## wurtzite GaN (space group P63mc), vacancy of N next to interstitial H, charge +1, spin 1/2, about Cs symmetry, nucleus: Ga with 1 H at 1.79 Å and 3 N at 1.90 to 1.91 Å, 3.46 Å from the atom with the most spin
PBEsol on HSE06 geometries results
remark: this charge is never the stable one; the isotropic part lacks core polarization
A$_{iso}$(⁶⁹Ga): 112 MHz
axial hyperfine coupling constant b of ⁶⁹Ga (with A∥ = a + 2b): 9.19 MHz